DFT results

| formula | space group | functional | result |
|---|---|---|---|
| trigonal RbPbTlBr6 | #149 | DFT-r2SCAN | ⟨ε∞⟩ 3.418; long-wavelength index of refraction (isotropic average) 1.849 |
| Sr2SeTe | R-3m | DFT-r2SCAN | highest zone-center phonon frequency of the computed cell 157.2 cm^-1 |